Simulation summary

hydrogen-passivated (2×1) reconstruction of the silicon (001) surface, outside the reaction site, reaction SiH2Br2(g) → SiH2Br* + Br* (dissociative adsorption) at neighbouring atoms of two dimers in one row (bare Si and bare Si), 2.36 nm² cell | r2SCAN+rVV10 | new Si-Si bond length in the product 2.35 angstrom | bond distance of the new Br-Si bond in the product state 2.25 angstrom